First-principles data

Formula & Space group & Case & Functional & Remark & Result \\
\hline
α-cristobalite SiO2(101) with 4.9 single silanols per nm² & - & reaction O-H* + Ta(NMe2)5 → O-Ta(NMe2)4* + HNMe2 (first ligand exchange), 1.63 nm² cell & ωB97M-V//r2SCAN+rVV10 & r2SCAN+rVV10 missed its lab check on barriers; a lower path may exist; the saddle may be that of another motion & activation energy from an intermediate 0.12 eV; ΔE$_{TS}$ with reactants at infinite separation as reference -0.82 eV; barrier for the back reaction of the adsorbed products 1.24 eV; overall energy barrier including desorption (largest rise from any state to a later one) 0.84 eV \\
CCC* on the Ni-terminated δ-Ni$_2$Si(100) surface (axes b < a < c) & - & - & rev-vdW-DF2 & this method missed its lab check & formation energy with CH$_4$(g) and H$_2$(g) as reference states 6.29 eV \\
ZnGaInO$_4$ & P2/m, no. 10 & Ir-on-Ga substitution, no cation disorder, net spin moment per supercell 0 μB in charge state +2 and 1 μB in charge state +1 & DD-r2SCAN & a lower electronic state was found; such barriers missed their lab check, and real ones can be far lower & height of the crossing point above the initial-state minimum in the configuration coordinate diagram, electron capture at q = +2 0.18 eV; Marcus activation energy for electron capture by the defect in charge state +2 0.21 eV; classical hole capture barrier at charge +1 from the configuration coordinate diagram 0.07 eV; ΔE$_b$ for h⁺ capture (Marcus), initial charge state +1 0.04 eV \\
RuAl & Pm-3m & free-standing 0.57 nm diameter [111] nanowire, 10 atoms per repeat, as Al5Ru5 & PBEsol on rescaled r2SCAN geometries & - & Fermi-level DOS per atom 1.06 states/(eV atom) \\
two-atom system of uncharged S and Sb in free space & - & lowest potential curve found, separated-atom asymptote set to zero & scalar-relativistic MP2 & not checked against measurements & interaction energy ΔE$_{int}$ at 0.9 Å 205.1 eV; interaction energy ΔE$_{int}$ at 1 Å 134.6 eV; interaction energy ΔE$_{int}$ at 1.1 Å 90.25 eV; interaction energy ΔE$_{int}$ at 1.2 Å 60.61 eV; interaction energy ΔE$_{int}$ at 1.3 Å 39.92 eV; interaction energy ΔE$_{int}$ at 1.4 Å 25.29 eV \\
SiO$_2$ glass with six Si atoms per OH group (represented by Si$_{36}$O$_{75}$H$_6$) & - & reaction Si-O + H2 → Si-H + H-O of one molecule with one Si-O bond, single site picked for low TS energy, d(Si–O) = 1.64 Å, attacked Si coordination 4 O, leaving O coordination 2 Si, ∠Si–O–Si = 120°, results for the product & r2SCAN+rVV10 & the glass is a bond-switching model & net Bader charge of the silicon atom under attack 3.13 e; atoms-in-molecules (AIM) net charge of the leaving oxygen -1.47 e; net atomic charge of the molecule's attacking H from Bader analysis -0.64 e; atoms-in-molecules (AIM) net charge of the transferred hydrogen 0.67 e \\
ZrO$_2$ in the polar orthorhombic Pca2_1 structure with Ge replacing 6.25% of the cations, the dopants filling adjacent (001) cation planes of the polar phase in turn & - & σ = 0, Zr$_{30}$Ge$_2$O$_{64}$ simulation cell, monodomain, direction 1 = longest axis, direction 3 = +P defined from the fluorite structure & DFT-r2SCAN & not checked against measurements & effective piezoelectric coefficient d33,f of a clamped film along c -4.36 pm/V \\
bond scission of adsorbed SiCl$_2$CH$_3$ that gives CH$_3$* and SiCl$_2$* on the Si-terminated (10$\bar{1}$2) surface of NbSi$_2$ & - & - & r2SCAN+rVV10//rev-vdW-DF2 & not checked against measurements & ΔE$_{rxn}$ (species adsorbed separately) -0.06 eV \\